{"compound": "RuHf2N3", "space_group": "Immm, No. 71", "method": "HSE06 hybrid DFT", "softest optical mode frequency at q = 0 (negative if unstable) [cm⁻¹]": 36.84}
{"compound": "MgBa2P2", "space_group": "Cmc2_1, No. 36", "method": "DFT (PBEsol)", "softest optical mode frequency at q = 0 (negative if unstable) [cm⁻¹]": 60.74}